Simulation summary

Within MACE-MPA-0 (machine-learned potential), Al<sub>6</sub>Si<sub>5</sub> (No. 167) (remark: without LO-TO splitting) is found to have a highest optical phonon frequency at Γ of 370 cm-1.

Ti<sub>2</sub>WIn (No. 123) was studied in PBEsol, where its min. optical phonon freq. at Γ (imag. as negative) equals 122.8 cm-1, its phonon contribution to the basal-plane electrical resistivity at room temperature equals 30.80 μΩ cm, its phonon contribution to the c-axis resistivity at room temperature equals 37.66 μΩ cm, its λ equals 0.429 and its electron mean free path λ (300 K) equals 4.837 nm.

Mo<sub>2</sub>S<sub>2</sub>SeTe (No. 156) was studied in RPA@r²SCAN, where its enthalpy of formation equals -0.52 eV/atom.

ordered Ge<sub>0.2</sub>Si<sub>0.8</sub>C (No. 44) was studied in r2SCAN, where its enthalpy of formation equals -0.22 eV/atom.

Within r2SCAN, TiGe (No. 123) is found to have an enthalpy of formation of 0.08 eV/atom.

TaMoZn<sub>4</sub> (No. 216) (with the lattice vectors of ZrMoZn<sub>4</sub>) was studied in r2SCAN, where its λ equals 0.395 and its electron mean free path λ (300 K) equals 5.051 nm.

EuOH (No. 166) (-4.5% isotropic strain within the (0001) plane) was studied in PET-OMat-S (machine-learned potential), where its min. optical phonon freq. at Γ (imag. as negative) equals 90.80 cm-1.

CsH2P (Cm) was studied in LDA (remark: without LO-TO splitting), where its highest optical phonon frequency at Γ equals 2239 cm-1.

ordered Mg<sub>0.8</sub>Zn<sub>0.2</sub>O (No. 12) was studied in HSE06 (remark: doubtful: it includes the strain energy of another functional's geometry), where its enthalpy of formation equals -2.57 eV/atom.

Within MACE-MPA-0 (machine-learned potential), K2NaAs (F-43m) is found to have a bulk elastic modulus of 21 GPa.

Within PET-OMAD-S (machine-learned potential), Cs3Rb5S4 (Pm) is found to have an enthalpy of formation of -1.03 eV/atom.

Within PET-OMat-S (machine-learned potential), CaPd3ZnAl (P2/m) is found to have an average volume per atom of 18.0 Å³ per atom.